{"formula": "Mn2FeCo3Si6", "sg": "No. 12", "xc": "PBEsol", "ΔH_f [eV/atom]": -0.59}
{"formula": "Pd2Cd5Au", "sg": "No. 65", "xc": "r2SCAN+SOC", "ΔH_f [eV/atom]": -0.28}
{"formula": "Zr2InSn", "sg": "No. 123", "xc": "HSE06", "ΔH_f [eV/atom]": -0.44}
{"formula": "AgAsS", "sg": "No. 62", "xc": "TM", "remark": "doubtful: it includes the strain energy of another functional's geometry", "ΔH_f [eV/atom]": 0.00}
{"formula": "RbLiTl2BrCl3", "sg": "Pm", "xc": "r²SCAN", "ΔH_f [eV/atom]": -1.57}
{"formula": "SnRuGe", "sg": "No. 216", "xc": "AM05", "ΔH_f [eV/atom]": -0.01}
{"formula": "Rb4AuBr2Cl", "sg": "No. 10", "xc": "PET-OMAD-S (machine-learned potential)", "ΔH_f [eV/atom]": -1.41}
{"formula": "Ti3WPt2", "sg": "P4/mmm", "xc": "r²SCAN", "ΔH_f [eV/atom]": -0.68}
{"formula": "antiperovskite La3AlC", "xc": "SCAN+rVV10", "ΔH_f [eV/atom]": -0.29}
{"formula": "TiAuCl6", "sg": "P-1", "xc": "r2SCAN+D3(BJ)", "ΔH_f [eV/atom]": -1.25}
{"formula": "As4Se3SCl4", "sg": "No. 8", "xc": "rVV10", "ΔH_f [eV/atom]": -0.48}
{"formula": "AgNiP", "sg": "No. 129", "xc": "r²SCAN", "ΔH_f [eV/atom]": -0.14}